First-principles data

gaseous AgCl(CO), name: carbonylchlorosilver / B2GP-PLYP-D3(BJ)//ωB97X-D3(BJ) (remark: not checked against measurements) / IP_vert: 9.92 eV / adiabatic ionization energy: 9.81 eV / vertical electron affinity (VEA): 0.42 eV / adiabatic electron affinity Eea: 0.83 eV / vertical detachment energy of the anion: 1.42 eV
W (110), bare, butanethiol adsorbed, 1.13 nm² supercell / r²SCAN+rVV10 / minimum interatomic distance between S of the adsorbed molecule and W of the substrate surface: 2.42 angstrom / Bader charge of the adsorbate: -0.22 e
H-terminated 4H-SiC(0001) (except at the reaction site), reaction CH3* + H* → CH2* + H2(g) (elimination from an adsorbed fragment; the group's H leaves with the other site's H, and its C atom bonds to that site) at two neighbouring top atoms (Si-CH3 and Si-H), 0.98 nm² supercell / transition-state theory on r²SCAN+rVV10 (remark: not checked against measurements) / log₁₀(k/s⁻¹) for barrier crossing at 1100 °C: -0.5 / log₁₀(k/s⁻¹) for barrier crossing at 1350 °C: 1.7 / log₁₀(k/s⁻¹) for barrier crossing at 1600 °C: 3.2
RuH₂⁺ (isomerized) + CO + 2e⁻ channel in electron-impact ionization of gas-phase RuH₂(CO) / ωB97M-V//ωB97X-D3(BJ) (remark: not checked against measurements; unsure, as CCSD(T) disagrees) / 0 K thermochemical limit for the reaction: 9.51 eV
gas-phase dissociative ionization e⁻ + NiMe → Ni⁺ + CH3 + 2 e⁻ / CCSD(T)//ωB97X-D3(BJ) (remark: not checked against measurements) / 0 K thermochemical limit for the reaction: 10.19 eV
reaction 7 AlH3(N(CH3)3)(g) + Ta(CH3)3Cl2(g) → Al3Ta(s) + 3 AlH2(CH3)(g) + AlHCl2(g) + 7 N(CH3)3(g) + 7 H2(g) / ωB97M(2) with measured sublimation enthalpies and rev-vdW-DF2's formation energy of the solid (remark: the same calculation in ωB97M-V missed its lab check) / heat of reaction at 298 K (ΔH): 1.61 eV
vapor-phase In(OAc)₃ splitting into neutral In(OAc)₂ and OAc fragments / ωB97M-V//ωB97X-D3(BJ) (remark: not checked against measurements) / bond cleavage energy at 0 K: 4.23 eV
Cu [Fm-3m], cleavage fracture on a (111) plane decorated with Mn_Cu substitutional defects, 4.52 Mn atoms/nm² (1 per 4 primitive surface cells), charge-neutral supercell, cleaved between atomic layers 2.06 Å apart / r²SCAN / normal traction Tn at rigid opening δ = 0.25 Å: 17.9 GPa / normal traction Tn at rigid opening δ = 0.45 Å: 21.4 GPa / normal traction Tn at rigid opening δ = 0.49 Å: 21.6 GPa / normal traction Tn at rigid opening δ = 0.65 Å: 20.6 GPa / normal traction Tn at rigid opening δ = 0.9 Å: 17.3 GPa / normal traction Tn at rigid opening δ = 1.4 Å: 10.4 GPa
Os [P6₃/mmc], freestanding 1.08-nm-thick (0001)-oriented thin film, thickness 5 ML, temperature 300 K, current direction [1-100] / PBEsol on rescaled r²SCAN geometries (remark: not checked against measurements) / ballistic electrical conductance per unit transverse length: 21.9 G₀/nm / G_ballistic/A: 1.58 ×10¹⁵ S/m² / specific ballistic conductance (G/A) divided by its bulk value: 1.39 / CRTA conductivity divided by the bulk value at identical τ: 1.08
gas-phase reaction ZnMe(SMe) → ZnMe + SMe / a collision-limit estimate on ωB97M(2)//PBE0-D3(BJ) (remark: not checked against measurements) / log10 of the upper limit to the high-pressure-limit rate constant (s⁻¹) at 200 °C: -19.3 / log10 of the upper limit to the high-pressure-limit rate constant (s⁻¹) at 300 °C: -12.9 / log10 of the upper limit to the high-pressure-limit rate constant (s⁻¹) at 400 °C: -8.3
NH₂NH* dissociation into NH₂* and NH* on Ru(10-11) / optB88-vdW//rev-vdW-DF2 (remark: the same calculation in rev-vdW-DF2 missed its lab check) / activation energy from the adsorbed reactant: 0.49 eV
wurtzite AlN [P63mc], Cd on Al's site, charge -1 / r²SCAN + T-matrix (remark: not checked against measurements; the defect's scattering is probably a little low; a weak resonance can come from the cell's size) / ν_res for phonon scattering: 3.4 THz
Ta(NMe2)5 adsorbed on β-Si3N4(0001) with 6.0 OH and 6.0 NH per nm², coverage 0.67 per nm², reacted: TaC10H31N5 (with H from the surface, unbound) / r²SCAN+rVV10 (remark: not checked against measurements; the surface is metastable, as it has a lower form; other products may be lower) / reactive adsorption energy from the gas (negative if exothermic): -1.33 eV
OH* on Co(0001) / rev-vdW-DF2 / nearest surface Co distance from adsorbate O: 1.99 angstrom / length of the O–H bond in the adsorbed state: 0.97 angstrom
amorphous indium zinc oxide with In:Zn = 1:5 / DD-PBE0 (remark: a learned potential made the glass) / ε∞: 3.95
gaseous CrO, name: chromium monoxide / PBE0-D3(BJ)//ωB97X-D3(BJ) (remark: not checked against measurements; a ground state's spin is unsure) / adiabatic electron affinity Eea: 1.16 eV / vertical detachment energy of the anion: 1.22 eV
amorphous In-Ga oxide (In:Ga = 1:2), In atom (bonded to 6 O; 2.95 Å from the defect) at interstitial H (charge +1; as a hydroxyl; nearest metals Ga at 2.4 Å, Ga at 2.5 Å, In at 2.6 Å, In at 2.9 Å and In at 3.1 Å) / r²SCAN (remark: not checked against measurements; a learned potential made the glass; without the cell's charged background, about 0.2 eV higher per unit of positive charge; with the core hole its sign may differ) / initial-state contribution to the In 1s binding energy shift from the average over In atoms in the defect-free film: -0.10 eV / In 1s binding energy shift in the initial-state approximation, relative to the same atom without the defect: -0.04 eV
wurtzite GaN with Be on 4.17% of the cation sites and O on 4.17% of the anion sites, stress-free, one quasi-random Ga46Be2N46O2 cell, uniform polarization reversal through the layered hexagonal structure / LDA (remark: not checked against measurements) / polarization reversal barrier: 461.5 meV per formula unit / relative energy of the reversed state (initial state = 0, dopants not redistributed): 1.0 meV per formula unit / half the switched polarization along c: 135.7 μC/cm²
short-circuited TiN(111)/Hf₀.₅Zr₀.₅O₂(001)/TiN(111) capacitor with a polar Pca2_1 film and Ti-terminated electrodes, 8 cation planes thick, ordered alloy, rock-salt TiN strained to fit the film, abrupt single-domain model, polarization counted from cubic fluorite, with 1 O added for each outermost cation at its top interface, polarized toward the top interface / r²SCAN+rVV10 (remark: not checked against measurements; a band edge is near the Fermi level in r2SCAN+rVV10, so carriers may spill into the film) / P⊥ (E = 0, mid-film structure, vs. cubic fluorite): 48.8 μC/cm² / mid-film electric displacement: 47.2 μC/cm²
fluorinated bixbyite In2O3(111), with 3.4 F per nm², reaction In(NMe2)* + 2 F* → In vacancy + InF2(NMe2)(g) at a top In atom (originally bonded to 3 O and 3 F), 1.78 nm² cell / ωB97M-V//r²SCAN+rVV10 (remark: not checked against measurements) / etch product desorption energy: 6.30 eV
α-Al2O3 [R-3c], interstitial Si, charge +4, no free-carrier scattering, 1e20 defects/cm³, averaged over directions / PBEsol (partly with r²SCAN force constants) + T-matrix and Boltzmann transport (remark: the same calculation in r2SCAN missed its lab check on dopants that give free carriers; the defect's scattering is probably a little low) / phonon heat conductivity at a temperature of 200 K: 42.9 W m-1 K-1 / phonon heat conductivity at a temperature of 400 K: 19.6 W m-1 K-1 / phonon heat conductivity at a temperature of 600 K: 13.5 W m-1 K-1
gas-phase dissociative electron attachment e⁻ + Si(OMe)(OEt) → Si(OMe)⁻ + OEt / B2GP-PLYP-D3(BJ)//ωB97X-D3(BJ) (remark: not checked against measurements; a structure keeps a stray imaginary mode) / 0 K thermochemical limit for the reaction: 4.36 eV
NbAl3 [I4/mmm], O trapped at a vacancy of Al, the lowest of the inequivalent Al sites, O next to 4 Al and 1 Nb / r²SCAN / O vibrational energy ħω (lowest of three modes, frozen host lattice): 45 meV / second-lowest of the three local vibrational mode energies of O (host atoms fixed): 53 meV / energy of the highest of the three local vibrational modes of O in a frozen host lattice: 56 meV
SiH(NMe2)3 adsorbed on α-quartz SiO2(0001) with 9.7 geminal silanols per nm², associative (non-dissociative) adsorption at 0.70 nm⁻² / r²SCAN+rVV10 / min. d(H···N), H-bond with surface O-H as the donor: 1.67 angstrom / largest-magnitude change in Si-N bond length on adsorption (signed): 0.050 angstrom / largest-magnitude change in C-N bond length on adsorption (signed): 0.023 angstrom
gaseous Ni(allyl), name: (allyl)nickel / ωB97M-V//ωB97X-D3(BJ) / Ni 4s character of the excess-electron orbital in the relaxed anion: 65 % / C 2p character of the excess-electron orbital in the relaxed anion: 5 % / residual weight of the relaxed anion's extra-electron orbital after projecting out the occupied free-atom shells: 26 % / √⟨r²⟩ of the excess-electron orbital at the anion's equilibrium structure: 2.5 angstrom
CO₂ adsorbed on the clean Cu₂O(111) surface, associative (non-dissociative) adsorption at 0.81 nm⁻² / r²SCAN+rVV10 (remark: distant slab atoms move, so it may depend on the cell's size; the surface is metastable, as it has a lower form) / Q_Bader(adsorbate), net: -0.02 e / adsorption-induced vacuum level shift: -0.41 eV
the aqueous conversion of [Si(H2SiO4)(OH)3]⁻ (tetrahedral, singlet, ligand bound by 1 O, protonated at O ×2) to [Si(H3SiO4)(OH)4]⁻ (trigonal bipyramidal, singlet, ligand bound by 1 O, protonated at O ×3), balanced by liquid water; ligand, in any protonation state: silicate / ωB97M-V/SMD//B3LYP-D4 with 12 explicit outer waters and a learned potential's vibrations (remark: not checked against measurements; unsure by about 10 kJ/mol) / Gibbs energy change under standard-state conditions at 25 °C: 47.0 kJ mol⁻¹
gas-phase dissociative ionization e⁻ + ZnEt2(NCMe) → ZnEt2⁺ + MeCN + 2 e⁻, NCMe: acetonitrile / r²SCAN-D4//ωB97X-D3(BJ) (remark: not checked against measurements) / 0 K thermochemical limit for the reaction: 8.03 eV
gas-phase reaction Zr(NMe2)3(acac) → Zr(NMe2)2(acac) + NMe2, acac: acetylacetonato / a collision-limit estimate on ωB97M(2)//PBE0-D3(BJ) (remark: not checked against measurements) / log10 of the upper limit to the high-pressure-limit rate constant (s⁻¹) at 200 °C: -14.5 / log10 of the upper limit to the high-pressure-limit rate constant (s⁻¹) at 300 °C: -8.4 / log10 of the upper limit to the high-pressure-limit rate constant (s⁻¹) at 400 °C: -4.2
hydroxylated monoclinic ZrO₂(-111) with 4.5 bridging OH nm⁻², reaction Ru(dmbd)(CO)3 → Ru(dmbd)(CO)2* + CO (Ru(dmbd)(CO)3 = tricarbonyl(2,3-dimethylbutadiene)ruthenium), 1.33 nm² supercell / r²SCAN+rVV10 / q_Bader of the reacting O atom at the transition state: -1.26 e / q_Bader of the reacting Ru atom at the transition state: 0.85 e / q_Bader of the reacting C atom at the transition state: 1.02 e
gas-phase reaction CHI₂⁻ → CI₂⁻ + H / ωB97M-V//ωB97X-D3(BJ) (remark: not checked against measurements) / dissociation energy at 0 K: 3.61 eV
freestanding HfO₂ membrane with (110) faces and 8 cation layers, derived from the polar oIII polymorph (Pca2_1), polar axis ∥ c, adsorbate-free / r²SCAN on r²SCAN+rVV10 geometries (remark: not checked against measurements) / surface energy per unit area (mean of both faces): 1.82 J/m2 / ΔE vs. bulk monoclinic (P21/c): 580.5 meV per cation / E_rel of the parent crystal (reference: bulk monoclinic P21/c): 61.7 meV per cation / absolute difference in E_vac between the top and bottom surfaces: 0.00 eV